gas-phase reaction CH2CCHNCH2 → CH2NCHCCH + H by ωB97M(2)//PBE0-D3(BJ) (remark: not checked against measurements) -> molar enthalpy of reaction at 298 K 351.8 kJ/mol
gas-phase silylation Ni(tmeda)Cl2 + SiH2Cl2 → Ni(SiHCl2)(tmeda)Cl + HCl, tmeda: tetramethylethylenediamine by PBE0-D3(BJ)//ωB97X-D3(BJ) (remark: not checked against measurements) -> enthalpy change from reactants to products at 298 K 94.3 kJ/mol
gas-phase reaction TaHCl$_4$ + H$_2$ → TaH$_2$Cl$_3$ + HCl by PBE0-D3(BJ)//ωB97X-D3(BJ) (remark: the same calculation in ωB97M-V missed its lab check on transition metals' reaction enthalpies) -> enthalpy change from reactants to products at 298 K 133.0 kJ/mol
gas-phase ligand-exchange reaction TaH$_2$I$_3$ + AlH$_3$ → TaH$_3$I$_2$ + AlH$_2$I by CCSD(T)//ωB97X-D3(BJ) (remark: not checked against measurements) -> enthalpy change from reactants to products at 298 K 4.1 kJ/mol
homogeneous gas-phase reaction of the V(N(CH$_3$)$_2$)4 precursor with SiH$_4$ (silylated product V(N(CH$_3$)$_2$)3(SiH$_3$), byproduct HN(CH$_3$)$_2$) by ωB97M-V//ωB97X-D3(BJ) (remark: not checked against measurements) -> enthalpy change from reactants to products at 298 K 80.3 kJ/mol, Gibbs free energy of reaction at 100 °C and 1 bar 59.6 kJ/mol, Gibbs free energy of reaction at 200 °C and 1 bar 54.0 kJ/mol, Gibbs free energy of reaction at 300 °C and 1 bar 48.5 kJ/mol, Gibbs free energy of reaction at 400 °C and 1 bar 43.1 kJ/mol
gas-phase oxidative addition of CH$_3$OH to W(CO)$_5$ to form WH(CH$_3$O)(CO)$_5$ by PBE0-D3(BJ)//ωB97X-D3(BJ) (remark: the same calculation in ωB97M-V missed its lab check on transition metals' reaction enthalpies; the path may end in a higher isomer of the product) -> enthalpy change from reactants to products at 298 K -13.2 kJ/mol
gas-phase reaction HfF$_4$ + PH$_3$ → Hf(PH$_2$)F$_3$ + HF by PW6B95-D3(BJ)//ωB97X-D3(BJ) (remark: the same calculation in ωB97M-V missed its lab check on transition metals' reaction enthalpies) -> enthalpy change from reactants to products at 298 K 163.0 kJ/mol
gas-phase ligand-exchange reaction HfH$_2$F$_2$ + AlH$_3$ → HfH$_3$F + AlH$_2$F by CCSD(T)//ωB97X-D3(BJ) (remark: not checked against measurements) -> enthalpy change from reactants to products at 298 K 54.4 kJ/mol